| crystal | space group | case | theory | result |
|---|---|---|---|---|
| BaZnO₂ | R3̄m, No. 166 | - | PBEsol+D3(BJ) | formation energy -2.0 eV per atom |
| LaZrScSi | Amm2 | 1 + 1 superlattice | GGA-PBEsol | volume 24 Å³ per atom |
| wurtzite GaSb | P6₃mc, No. 186 | - | GGA-PBEsol | volume 29 Å³ per atom |
| Ta2WAl | P4/mmm | - | GGA-PBEsol | volume 17 Å³ per atom |